Compound, Space group, Functional, Atomic volume [Å³ per atom]
RhTi7, Fm-3m, r²SCAN, 16.6